First-principles data

hydroxylated (0001) surface of wurtzite-type ZnO, bearing 5.6 bridging OH groups per square nanometre, reaction O-ZnEt* + O3 → O-Zn(OOOEt)* (oxidant's insertion; following O-H* + ZnEt2 → O-ZnEt* + C2H6; the grafted Zn is bonded to one O and one OH of the surface), 1.08 nm² cell | r²SCAN+rVV10 (remark: an electron probably moves on adsorption; its electronic state is in doubt; the polar slab has an unscreened field; the surface has already gained unpaired spins) | zero-point correction to the activation barrier (from the adsorbed state): -0.05 eV | zero-point correction to the adsorption energy before reaction: 0.03 eV
oxygen interstitial (O_i) in a-In-Ga-Zn-O with In:Ga:Zn = 1:4:1, at a site where it rests at charge 0 as a peroxide ion, with O bonded to Ga at 1.85 Å, and O bonded to Ga at 1.87 Å, Ga at 2.26 Å | DFT-HSE06 (remark: a learned potential made the glass; not checked against measurements, and a related check on crystals missed; a single hole may be bound too weakly; one site in one model; includes a lasting rearrangement of the glass; a lower form of another sort isn't counted) | transition level below conduction band (0/-1): 0.86 eV | transition level below conduction band (-1/-2): 1.99 eV | transition level above valence band (0/-1): 1.96 eV | transition level above valence band (-1/-2): 0.83 eV